Simulation summary

Q: What does RPBE give for the Al2 La2 Sn1 (010) surface (Cmcm)?
A: The adsorption energy of N by RPBE is -0.25 eV.

Q: What does RPBE give for the (010) surface of HoCo2Ga3 (Cmcm)?
A: The adsorption energy of N by RPBE is -0.12 eV.

Task: estimate the RPBE result for the (010) surface of NaCuZnGa3 (C2/m) (remark: relaxed again to a volume 9% larger than its try's).
Answer: adsorption energy of N by RPBE 0.53 eV

Q: What does RPBE give for the B2 Cu5 Zr1 (103) surface (Immm)?
A: The adsorption energy of N by RPBE is -1.40 eV.